Cu2TcCl6 (R-3) by r2SCAN+rVV10 => EFG Vzz (Cu) 6.53 ×10²¹ V/m², ηQ(Cu) 0.04, Cu quadrupolar coupling magnitude 34.8 MHz, highest Cu NQR frequency 17.4 MHz, EFG Vzz (Tc) -0.50 ×10²¹ V/m², ηQ(Tc) 0.67
LaRhPdIn (P-6m2) by r²SCAN => EFG Vzz (In) 17.2 ×10²¹ V/m², ηQ(In) 0.00, In quadrupolar coupling magnitude 321 MHz, highest In NQR frequency 53.4 MHz